Computed values

reaction MoH2(EtCp)2(g) + 14 H2O2(g) → Mo(s) + 14 CO2(g) + 24 H2(g) by ωB97M-V with measured sublimation enthalpies (remark: this method missed its lab check) -> enthalpy of reaction at 298 K -38.04 eV